Calculations on the oxygen-vacancy–hydrogen complex near the interface of amorphous-Al2O3-capped monolayer MoS2 (1.5 Å into the amorphous Al2O3 from interface 1) with HISS (remark: one site in one model; shallow levels aren't counted; the passivant doesn't stay bonded at the defect; includes a wider rearrangement of the stack; its depth differs with its charge) yield a stable charge with the Fermi level at the VBM of monolayer MoS2 of 3 e and a stable charge with the Fermi level at the CBM of monolayer MoS2 of 1 e.